First-principles data

crystal	symmetry	case	functional	result
Cu₃Sn	P6₃/mmc, #194	Au_Sn, 25% Au-doped	LDA	electronic density of states near the Fermi level (within about 0.4 eV) 0.291 states/eV per atom
LaYBiTe(112̄0) surface	R3m, #160	6.7 Å thick film	r2SCAN	surface energy γ 0.88 J m-2